First-principles data

At the B3LYP-D4/C-PCM with no outer waters level, aqueous-phase [As(H₃SiO₄)(OH)₂] (trigonal pyramidal, singlet, ligand bound by 1 O, protonated at O ×3; ligand, in any protonation state: silicate) shows a bond length r(O-H) at the H bearing the most positive charge of 0.969 Å, a ZPE of 196.5 kJ mol⁻¹ and an As coordination number of 3. According to rev-vdW-DF2, NF3 adsorbed on bare W(110) (coverage 0.88 per nm², reacted: split into N (on W) and 3 × F (on W), 3 F-N bonds opened) (remark: the same calculation in r2SCAN+rVV10 missed its lab check; other products may be lower) has an adsorption energy of the reacted state relative to the gas-phase molecule (negative if exothermic) of -11.55 eV. At the optB88-vdW//rev-vdW-DF2 level, SiH₃SiH₂SiH₂ adsorbed at the Ru/Si-terminated (110) face of CsCl-type RuSi (remark: the same calculation in rev-vdW-DF2 missed its lab check; an adsorbate has partly split) shows an energy of formation from SiH₄(g) and H₂(g) of -2.93 eV. At the optB88-vdW//rev-vdW-DF2 level, the reaction Ru(CH2CHCH2)2(cod)* → Ru(cyclo[CCH2CH2CHCHCH2CH2CH])(CH2CHCH2)2* + H* on Ru(0001) (cod: 1,5-cyclooctadiene) (remark: the same calculation in rev-vdW-DF2 missed its lab check; it probably has a faster way to split) shows an energy barrier for the surface reaction from the adsorbed initial state of 0.84 eV and a transition-state level on the energy profile, with the gas-phase reactant as zero of -0.61 eV. According to DFT-HSE06, cadmium replacing silicon in low quartz (SiO₂) (global-minimum configuration found for each charge state) (remark: a doubtful state; the supercell may bias an open shell's anisotropy; depends on the cell's size; not checked against measurements) has a thermodynamic transition level ε(0/-1) relative to the valence band maximum at a hydrostatic volumetric strain of -1.5% of 2.704 eV, a thermodynamic transition level ε(0/-1) relative to the valence band maximum at a hydrostatic volumetric strain of +1.5% of 2.482 eV, a CTL (0/-1) referenced to the valence band edge, -2% in-plane biaxial strain on (001) of 2.972 eV, a (0/-1) charge transition level above the VBM at -1% strain under uniaxial stress along [100], most favorable defect orientation of 2.788 eV and a (0/-1) charge transition level above the VBM at +1% strain under uniaxial stress along [100], most favorable defect orientation of 2.588 eV. At the HSE06-D3(BJ)//r2SCAN+rVV10 level, the reaction NH2* + Hthd → thd* + NH3 (Hthd = 2,2,6,6-tetramethyl-3,5-heptanedione (enol)) on a-Si₃N₄ surface bearing 4.3 NH₂ groups and 4.3 NH groups per nm² (cell footprint 2.33 nm²) (remark: r2SCAN+rVV10 missed its lab check on barriers; a higher saddle may lie on the way; its edge-sharing tetrahedra may be unusually reactive; one patch of a glass that a learned potential made; the slab has a lower form) shows an activation energy from the adsorbed state of 1.02 eV and a transition-state energy relative to the separated reactants of 0.14 eV. At the scalar-relativistic r2SCAN level, the Hg + Tl system (two neutral atoms in free space) (unrestricted formalism, lowest electronic state obtained) shows an expectation value of S² at a separation of 1.6 Å of 0.75, an expectation value of S² at a separation of 1.8 Å of 0.75, an expectation value of S² at a separation of 2 Å of 0.75, an expectation value of S² at a separation of 2.2 Å of 0.75, an expectation value of S² at a separation of 2.4 Å of 0.75 and an expectation value of S² at a separation of 2.6 Å of 0.75. According to r2SCAN+rVV10, the reaction O-H* + HfCp2Cl2 → O-Hf(C5H5)2Cl* + HCl (HfCp2Cl2 = dichlorobis(cyclopentadienyl)hafnium) at a full inhibitor layer of acetic acid (bound by AcOH + OH* → C2H3O2* + H2O; 6.7 per nm²), less one molecule per cell, on amorphous HfO2 with 6.7 OH per nm² (1.19 nm² cell) (remark: not checked against measurements; a lower path may exist; a surface atom is drawn up, over an unknown barrier; an unconfirmed saddle; one patch of a glass that a learned potential made) has a transition-state energy relative to the separated reactants of 1.24 eV, an activation energy from the adsorbed state of 2.01 eV and an E_TS(inhibited) − E_TS(uninhibited), each at its best site of 1.80 eV. At the r2SCAN with half a core hole level, an O atom (of a hydroxyl; neighbours Ga at 1.98 Å (which has 5 O), In at 2.21 Å (5 O), In at 2.54 Å (6 O); H at 0.975 Å; 0.98 Å from the defect) at interstitial H (charge +1; as a hydroxyl; nearest metals Ga at 2.5 Å, In at 2.7 Å, In at 2.8 Å, Ga at 3.1 Å and In at 3.1 Å) in amorphous InGaZnO4 (1 eV broadening, energy scale calibrated to ZnO's measured peak) (remark: not checked against measurements; a learned potential made the glass) shows a σ_peak (O K-edge absorption, 1st of 2 peaks) of 1.44 Mb and an O K-edge XAS peak cross-section (peak 2 of 2) of 0.55 Mb. At the B3LYP-D4/C-PCM level, the second transition state in the aqueous cleavage of the Si-N bond of Si(NHSiH3)2(NH2)-NH2 (a cluster model of silicon nitride) by HF with H3O⁺ (3 further explicit waters, etchant at 1 mol/L, its parts already together, associative path; at this point: 2 H transfers) shows a Si–N distance to the leaving group of 1.994 Å and a magnitude of the imaginary vibrational frequency of 632 cm⁻¹. At the r2SCAN+rVV10 level, the reaction Si-CH3 + H2 → Si-H + CH4 of one molecule with one Si-CH3 bond in hydrogenated amorphous silicon carbide (SiC:H) with 42% H (modelled as Si40C44H60) (at one 1.88 Å bond picked for a low transition state and for a low product, with the attacked Si bonded to 2 C and 2 Si, and the leaving C to 3 H and 1 Si at angles of 108°, 109° and 114° to the bond, at the transition state) (remark: the glass is a bond-switching model; other bonds change too) shows an imaginary frequency (rest of the glass fixed) of 1527 cm⁻¹, a distance between the attacked Si and the leaving C of 2.21 Å, a distance from the molecule-derived attacking H to the attacked Si site of 1.73 Å, a H(attacking)–H(transferred) distance of 1.04 Å and a distance between the leaving C and the transferred H of 1.46 Å. According to r2SCAN + transition-state theory with a kT/h prefactor, a regular C-C bond near the interface of SiO2 on the polar faces of 4H-SiC (model 4) (1.1 Å into the 4H-SiC from interface 1, the Si face, (0001), of 4H-SiC against SiO2, total charge 0, reaction: C-C + NH3 → C-NH2 + H-C) (remark: one path at one site in one model; not checked against measurements) has a base-10 logarithm of the zero-point-corrected forward rate in s⁻¹ at 125 °C of -26.8, a base-10 logarithm of the zero-point-corrected forward rate in s⁻¹ at 400 °C of -10.3, a log10 of the ZPE-corrected reverse rate constant in s⁻¹ at 125 °C of -10.4 and a log10 of the ZPE-corrected reverse rate constant in s⁻¹ at 400 °C of -0.7.